With transition-state theory on HSE06-D3(BJ)//r2SCAN+rVV10 with a CCSD(T) cluster correction, we obtain for the etch step (*O)3Si(OH) + HCl(g) → (*O)3SiCl + H2O(g) (HCl replacing OH) on α-quartz SiO2(10-10) with 7.6 vicinal silanols per nm² (supercell cross-section 1.31 nm²) (remark: r2SCAN+rVV10 missed its lab check on barriers) a log10 of the rate of crossing the barrier in s⁻¹ (from the gas at 1 Torr, per free site, 25 °C) of -20.0, a log10 of the rate of crossing the barrier in s⁻¹ (from the gas at 1 Torr, per free site, 250 °C) of -10.6, a log10 of the rate of crossing the barrier in s⁻¹ (from the gas at 1 Torr, per free site, 600 °C) of -5.5, a log10 of the rate constant of crossing the barrier in s⁻¹ (from the adsorbed state, 25 °C) of -16.2, a log10 of the rate constant of crossing the barrier in s⁻¹ (from the adsorbed state, 250 °C) of -4.1 and a log10 of the rate constant of crossing the barrier in s⁻¹ (from the adsorbed state, 600 °C) of 2.3.

Calculations on the reaction Ge2H6(g) → Ge2H5* + H* (dissociative adsorption) at the two atoms of one dimer (bare Si and bare Si) on clean Si(001) 2×1 (periodic surface cell, 2.36 nm²) with transition-state theory on r2SCAN+rVV10 (remark: this method missed its lab check on barriers) yield a log10 of the rate of crossing the barrier in s⁻¹ (from the gas at 1 Torr, per free site, 400 °C) of 3.9, a log10 of the rate of crossing the barrier in s⁻¹ (from the gas at 1 Torr, per free site, 600 °C) of 3.3, a log10 of the rate of crossing the barrier in s⁻¹ (from the gas at 1 Torr, per free site, 800 °C) of 3.0, a log10 of the rate of crossing the barrier in s⁻¹ (from the gas at 1 Torr, per free site, 1000 °C) of 2.8, a log10 of the rate constant of crossing the barrier in s⁻¹ (from the adsorbed state, 400 °C) of 10.1 and a log10 of the rate constant of crossing the barrier in s⁻¹ (from the adsorbed state, 600 °C) of 10.5.

Calculations on the reaction GeH2(g) + Cl* → GeH2Cl* (insertion in a surface bond) at a surface Ge atom next to Si on Cl-passivated Si(001)-(2×1) (periodic surface cell, 2.36 nm²) with transition-state theory on r2SCAN+rVV10 (remark: not checked against measurements; a barrierless path may exist) yield a log10 of the rate of crossing the barrier in s⁻¹ (from the gas at 1 Torr, per free site, 600 °C) of 4.0, a log10 of the rate of crossing the barrier in s⁻¹ (from the gas at 1 Torr, per free site, 800 °C) of 3.7, a log10 of the rate of crossing the barrier in s⁻¹ (from the gas at 1 Torr, per free site, 1000 °C) of 3.4, a log10 of the rate constant of crossing the barrier in s⁻¹ (from the adsorbed state, 400 °C) of 11.9, a log10 of the rate constant of crossing the barrier in s⁻¹ (from the adsorbed state, 600 °C) of 12.1 and a log10 of the rate constant of crossing the barrier in s⁻¹ (from the adsorbed state, 800 °C) of 12.1.

With transition-state theory on HSE06-D3(BJ)//r2SCAN+rVV10, we obtain for the etch step (*N)2(*NH)SiF + H2O(g) → (*N)2SiF(OH)···*NH2 (H2O adding across the Si-N back bond (to *NH); biaxially strained by +4%) on β-Si3N4(0001) with 6.0 NH2 and 6.0 NH per nm² (1.62 nm² cell) (remark: r2SCAN+rVV10 missed its lab check on barriers) a log10 of the rate of crossing the barrier in s⁻¹ (from the gas at 1 Torr, per free site, 25 °C) of -17.4, a log10 of the rate of crossing the barrier in s⁻¹ (from the gas at 1 Torr, per free site, 250 °C) of -9.3, a log10 of the rate of crossing the barrier in s⁻¹ (from the gas at 1 Torr, per free site, 600 °C) of -4.9, a log10 of the rate constant of crossing the barrier in s⁻¹ (from the adsorbed state, 25 °C) of -14.1, a log10 of the rate constant of crossing the barrier in s⁻¹ (from the adsorbed state, 250 °C) of -3.6 and a log10 of the rate constant of crossing the barrier in s⁻¹ (from the adsorbed state, 600 °C) of 2.0.

Calculations on the etch step (*Ge)2(*GeCl)GeCl + MeOH(g) → (*Ge)2(*GeCl)Ge(OCH3) + HCl(g) (MeOH replacing Cl) on Cl-Ge(100) surface (2×1, 1 Cl on each dimer atom) (supercell cross-section 1.28 nm²) with transition-state theory on r2SCAN+rVV10 (remark: this method missed its lab check on barriers; the products lie above the transition state; the saddle may be that of another motion) yield a log10 of the rate of crossing the barrier in s⁻¹ (from the gas at 1 Torr, per free site, 25 °C) of -3.5, a log10 of the rate of crossing the barrier in s⁻¹ (from the gas at 1 Torr, per free site, 250 °C) of -1.5, a log10 of the rate of crossing the barrier in s⁻¹ (from the gas at 1 Torr, per free site, 600 °C) of -0.3, a log10 of the rate constant of crossing the barrier in s⁻¹ (from the adsorbed state, 25 °C) of 2.0, a log10 of the rate constant of crossing the barrier in s⁻¹ (from the adsorbed state, 250 °C) of 6.3 and a log10 of the rate constant of crossing the barrier in s⁻¹ (from the adsorbed state, 600 °C) of 8.7.